r2SCAN+rVV10 gives BaCuAl in P4/nmm an imaginary part of the interband dielectric function at 0.5 eV of 43, an imaginary part of the interband dielectric function at 0.75 eV of 41, an imaginary part of the interband dielectric function at 1 eV of 26, an imaginary part of the interband dielectric function at 1.25 eV of 21, an imaginary part of the interband dielectric function at 1.5 eV of 19 and an imaginary part of the interband dielectric function at 2 eV of 8.9.
r2SCAN gives tetragonal Mg$_2$Rh$_5$GaP$_2$ in No. 127 an imaginary part of the interband dielectric function at 3 eV of 11 and an imaginary part of the interband dielectric function at 5 eV of 8.6.
r2SCAN gives monoclinic Y$_6$CN$_2$S$_3$ in No. 12 an imaginary part of the interband dielectric function at 0.5 eV of 1.4, an imaginary part of the interband dielectric function at 0.75 eV of 0.39, an imaginary part of the interband dielectric function at 1 eV of 0.56, an imaginary part of the interband dielectric function at 1.25 eV of 1.1, an imaginary part of the interband dielectric function at 1.5 eV of 2.2 and an imaginary part of the interband dielectric function at 2 eV of 1.7.
r2SCAN predicts that Ti6MnP2 in P-62m has an imaginary part of the interband dielectric function at 0.5 eV of 72, an imaginary part of the interband dielectric function at 0.75 eV of 56, an imaginary part of the interband dielectric function at 1 eV of 41, an imaginary part of the interband dielectric function at 1.25 eV of 38, an imaginary part of the interband dielectric function at 1.5 eV of 36 and an imaginary part of the interband dielectric function at 2 eV of 23.
r2SCAN predicts that trigonal LaSc$_3$Ni$_8$ in No. 156 has an imaginary part of the interband dielectric function at 3 eV of 14 and an imaginary part of the interband dielectric function at 5 eV of 7.6.
r2SCAN predicts that orthorhombic BaPtSn$_4$ in No. 63 has an imaginary part of the interband dielectric function at 0.5 eV of 89, an imaginary part of the interband dielectric function at 0.75 eV of 59, an imaginary part of the interband dielectric function at 1 eV of 40, an imaginary part of the interband dielectric function at 1.25 eV of 32, an imaginary part of the interband dielectric function at 1.5 eV of 29 and an imaginary part of the interband dielectric function at 2 eV of 20.
r2SCAN gives hexagonal Zr$_6$NiSn$_2$ in No. 189 an imaginary part of the interband dielectric function at 0.5 eV of 51, an imaginary part of the interband dielectric function at 0.75 eV of 29, an imaginary part of the interband dielectric function at 1 eV of 22, an imaginary part of the interband dielectric function at 1.25 eV of 29, an imaginary part of the interband dielectric function at 1.5 eV of 28 and an imaginary part of the interband dielectric function at 2 eV of 17.
r2SCAN gives trigonal PtB (platinum monoboride) in No. 164 an imaginary part of the interband dielectric function at 0.5 eV of 6.3, an imaginary part of the interband dielectric function at 0.75 eV of 21, an imaginary part of the interband dielectric function at 1 eV of 30, an imaginary part of the interband dielectric function at 1.25 eV of 20, an imaginary part of the interband dielectric function at 1.5 eV of 19 and an imaginary part of the interband dielectric function at 2 eV of 26.
r2SCAN gives SrRu4Sn6 in I-42m an imaginary part of the interband dielectric function at 0.5 eV of 46, an imaginary part of the interband dielectric function at 0.75 eV of 14, an imaginary part of the interband dielectric function at 1 eV of 11, an imaginary part of the interband dielectric function at 1.25 eV of 15, an imaginary part of the interband dielectric function at 1.5 eV of 20 and an imaginary part of the interband dielectric function at 2 eV of 14.
r2SCAN predicts that Zr2Zn3Sn in Fmmm has an imaginary part of the interband dielectric function at 0.5 eV of 27, an imaginary part of the interband dielectric function at 0.75 eV of 25, an imaginary part of the interband dielectric function at 1 eV of 25, an imaginary part of the interband dielectric function at 1.25 eV of 25, an imaginary part of the interband dielectric function at 1.5 eV of 25 and an imaginary part of the interband dielectric function at 2 eV of 19.
r2SCAN gives tetragonal Ca$_2$Ni$_3$PdAs$_4$ in No. 115 an imaginary part of the interband dielectric function at 0.5 eV of 57, an imaginary part of the interband dielectric function at 0.75 eV of 56, an imaginary part of the interband dielectric function at 1 eV of 34, an imaginary part of the interband dielectric function at 1.25 eV of 30, an imaginary part of the interband dielectric function at 1.5 eV of 17 and an imaginary part of the interband dielectric function at 2 eV of 9.5.
r2SCAN predicts that tetragonal Ca$_2$Pt$_3$GaSi$_4$ in No. 115 has an imaginary part of the interband dielectric function at 0.5 eV of 69, an imaginary part of the interband dielectric function at 0.75 eV of 37, an imaginary part of the interband dielectric function at 1 eV of 23, an imaginary part of the interband dielectric function at 1.25 eV of 19, an imaginary part of the interband dielectric function at 1.5 eV of 18 and an imaginary part of the interband dielectric function at 2 eV of 11.